Simulation summary

With optB88-vdW//rev-vdW-DF2, we obtain for CCC on Ru(10-15) with 14.8 preadsorbed O atoms per nm² (supercell area of 1.35 nm²) (remark: the same calculation in rev-vdW-DF2 missed its lab check on clean surfaces; the layer rearranges into a higher form than its reference, and a lower one may exist; the search may have missed a lower arrangement of the layer) a formation energy with CH4(g) and H2(g) as reference states of 7.42 eV and an E_ads − E_ads(clean surface), positive if weaker of 3.41 eV. With optB88-vdW//rev-vdW-DF2, we obtain for Ti(CH3CH(CH3)O) adsorbed on Si-terminated C49-TiSi2(021) (axes a < c < b) (remark: the same calculation in rev-vdW-DF2 missed its lab check) a formation energy ΔE_f with respect to solid titanium and gaseous CH4, H2O and H2 of -0.58 eV.